{"compound": "CuMn₂O₅", "space_group": "#15", "method": "harmonic phonons in HSE06 (with PBEsol+U's Born charges)", "highest phonon at Γ without the LO shift by HSE06 [cm⁻¹]": 869, "most imaginary phonon (negative, or 0 if there is none) by HSE06 [cm⁻¹]": -98, "lowest optical phonon at Γ (negative if imaginary) by HSE06 [cm⁻¹]": -98, "lowest phonon among the waves that double the cell (negative if imaginary) by HSE06 [cm⁻¹]": -95, "top of the phonon spectrum by HSE06 [cm⁻¹]": 895}